First-principles data

With PBE0-D3(BJ)/SMD//B3LYP-D4, we obtain for aqueous Si–Br bond breaking by H2O with HF as promoter in SiH₂(SiH₃)–Br (cluster model for Si following halogen-based etching) (3 extra explicit H2O, [etchant] = 1 M, associative pathway) (remark: this method missed its lab check; another of the molecules may react from a side branch more easily; rough, as its top isn't a saddle) a Gibbs free energy barrier at 25 °C (largest rise from the reactants or any preceding minimum) of 32.0 kJ/mol and a log10 of the pseudo-first-order Eyring rate constant per bond in s⁻¹ at 25 °C and 1 mol/L etchant of 7.2.